1. rhombohedral V<sub>2</sub>WNb<sub>2</sub> (R-3m): PBEsol elastic tensor component C<sub>33</sub> 258.1 GPa, elastic tensor component C<sub>44</sub> 60.18 GPa, Voigt-Reuss-Hill Poisson ratio ν<sub>VRH</sub> 0.408, polycrystalline P-wave velocity 5.094 km s⁻¹, shear sound speed (polycrystalline) 2.010 km s⁻¹, elastic-constant Debye temperature T<sub>D</sub> 273.4 K
2. tetragonal Zn<sub>4</sub>HgSeTe<sub>4</sub> (I4mm): HSE06 average volume per atom 25.5 A^3/atom
3. PbHgS2 (I-42d): r2SCANh calculated bandgap energy 1.77 eV
4. orthorhombic Li<sub>2</sub>CdGeSe<sub>2</sub>Te<sub>2</sub> (Fmm2): SCAN+rVV10 calculated bandgap energy 0.84 eV
5. LuScO3 (R3c): PBEsol mean high-frequency relative permittivity 4.602, long-wavelength index of refraction (isotropic average) 2.145, birefringence n<sub>∥</sub> − n<sub>⊥</sub> relative to the optic axis -0.071
6. Ba2Au6SiGe (P4mm), at 8 GPa: r2SCAN a-axis lattice constant 6.238 Å, unit-cell edge length c 5.445 Å, crystallographic density D<sub>x</sub> 12.21 g/cm^3, mean nearest-neighbour distance 2.606 Å, shortest Si nearest-neighbour distance 2.395 Å, maximum first-shell bond length around silicon 2.462 Å
7. monoclinic Ca<sub>3</sub>MgMo<sub>4</sub>O<sub>16</sub> (C2): HSEsol calculated bandgap energy 4.10 eV
8. cubic Cr<sub>3</sub>Fe (Pm-3n): LDA (remark: doubtful) near-Fermi-level density of states (DOS, window half-width ≈ 0.2 eV) 1.591 states/eV per atom, Hill-averaged shear modulus G<sub>H</sub> 136.2 GPa, VRH-averaged elastic modulus E 356.5 GPa, elastic tensor component C<sub>11</sub> 529.3 GPa, elastic tensor component C<sub>12</sub> 202.1 GPa, elastic tensor component C<sub>44</sub> 120.4 GPa
9. rhombohedral BaHfP<sub>2</sub> (R-3m): r2SCAN+SOC near-Fermi-level density of states (DOS, window half-width ≈ 0.2 eV) 0.126 states/eV per atom
10. monoclinic La<sub>6</sub>HfSc<sub>2</sub> (C2/m): AM05 near-Fermi-level density of states (DOS, window half-width ≈ 0.4 eV) 1.429 states/eV per atom
11. Pb3Sb2O8 (C2/m), +1.5% biaxial strain in the (001) plane: HSE06 calculated smallest valence-to-conduction band gap at the same k-point 3.322 eV
12. ZrTa2SnSe8 (P2/m), -2% uniaxial strain along [010]: rev-vdW-DF2 strain energy 2.626 meV atom⁻¹, uniaxial stress (+ tensile, − compressive) -1.520 GPa
13. hexagonal TiPo (P6<sub>3</sub>/mmc): r2SCAN (remark: without LO-TO splitting) maximum zone-center phonon frequency (no LO-TO splitting) 212 cm⁻¹
14. hexagonal Pd<sub>2</sub>Al<sub>3</sub> (P6<sub>3</sub>/mmc): optB88-vdW (remark: doubtful: it includes the strain energy of another functional's geometry) formation energy from the elements -0.62 eV per atom
15. tetragonal Ir<sub>3</sub>Al (I4/mcm), at 15 GPa: r2SCAN calculated bandgap energy 0.00 eV
16. monoclinic FeTi<sub>2</sub>S<sub>4</sub> (C2/m), at 2 GPa: r2SCAN near-Fermi-level density of states (DOS, window half-width ≈ 0.2 eV) 0.509 states/eV per atom
17. trigonal Ca<sub>2</sub>I<sub>3</sub>Br (P-3m1): PBEsol (remark: doubtful: two programs disagree under PBEsol) conduction-band effective mass 0.34 m_e
18. orthorhombic InAl<sub>3</sub>P<sub>3</sub>Sb (Pmm2): PET-MAD-S 1.6 (machine-learned potential) incompressibility 67 GPa
19. cubic ScMnPt<sub>4</sub> (F-43m): rMS-RPBEl calculated bandgap energy 0.00 eV
20. monoclinic Na<sub>2</sub>Se<sub>5</sub> (C2/m): r2SCAN+D3(BJ) hole eff. mass (directional harmonic avg.) 0.382 m_e
21. rhombohedral Ir<sub>2</sub>Co<sub>5</sub> (R-3m), +2.25% (0001) biaxial strain: PBEsol near-Fermi-level density of states (DOS, window half-width ≈ 0.2 eV) 1.379 states/eV per atom, degree of spin polarisation around E<sub>F</sub> -30.51 %, maximum site-projected spin moment 1.745 μB, strain energy 20.62 meV atom⁻¹, mean in-plane stress σ<sub>∥</sub> (positive = tensile) 11.93 GPa
22. orthorhombic AlB<sub>2</sub>N<sub>2</sub>P (Imm2): r2SCAN near-Fermi-level density of states (DOS, window half-width ≈ 0.2 eV) 0.117 states/eV per atom
23. trigonal In<sub>3</sub>AlN<sub>3</sub>P (P3m1): MS2 near-Fermi-level density of states (DOS, window half-width ≈ 0.2 eV) 0.086 states/eV per atom
24. orthorhombic Y<sub>6</sub>AgIn<sub>5</sub> (Cmmm): r2SCAN average volume per atom 26.1 A^3/atom